| Formula | Space group | System | Theory | Surface energy σ [J/m²] |
|---|---|---|---|---|
| Sc2ZrCo | Pnma | (110) surface, no spin | PBEsol | 1.67 |
| Pd₁₆B₃(111) | C2/c, no. 15 | - | r²SCAN | 1.62 |
| Ru₂YSiC(111) | Cmcm, no. 63 | - | r²SCAN+rVV10 | 2.36 |
| Ir₃Si₂(101̄2) | P3̄m1, no. 164 | - | r²SCAN | 2.28 |
| Cu₃Rh(101) | I4/mmm, no. 139 | - | r²SCAN | 1.99 |
| Sc₆La₁₇SrO₃₆(010) | P1, no. 1 | - | r²SCAN | 1.05 |
| Ba₂GeO₄(101) | Pna2₁, no. 33 | - | r²SCAN | 0.78 |
| SnPd₃Ba(101) | Imma, no. 74 | - | r²SCAN | 0.96 |
| ReNb₃Zr₂(213̄1) | R3̄m, no. 166 | - | r²SCAN | 2.51 |
| PdFe₄(011) | Fmmm, no. 69 | - | r²SCAN | 2.02 |
| Pb5Bi3 | Amm2 | (211) surface | r²SCAN+rVV10 | 0.41 |
| BiRh₂Sb(112̄0) | P6̄m2, no. 187 | - | r²SCAN+rVV10 | 1.34 |